* TaNi2Si3 (P-4m2, #115): HSE06 hybrid DFT computed bandgap energy 0.00 eV
* M'-lutetium tantalate (P2/c, #13): RS-DDH computed bandgap energy 6.27 eV
* HgGa4Bi4Te (R3m, #160): HISS computed bandgap energy 0.00 eV
* manganese(II) sulfide (MnS) (I-4m2, #119): DFT-LDA computed bandgap energy 0.76 eV